First-principles data

compound, space group, system, measured, functional, calculated Eg [eV]
V3S2Se4, "P-3m1, No. 164", -, -, TM, 0.00
Ga2GeTe, I-42d, +1% biaxial strain in the (001) plane, -, hybrid DFT (HSE06), 0.91
LiNbO3-type zinc metastannate, -, -, band gap = 3.4 eV, hybrid DFT (HSE06), 3.15
CaRhNi, "Imma, No. 74", -, -, HISS, 0.00
Pt2Co3, "R-3m, No. 166", -, -, DFT-PBEsol, 0.00
In3Se2S2, "C2/m, No. 12", "biaxial ε∥ = -3%, (001) plane", -, hybrid DFT (HSE06), 0.00
ZrSnPtS6, "P3m1, No. 156", -, -, DD-RSH-CAM, 1.38
LiBaBi, P-6m2, -, -, AM05, 0.34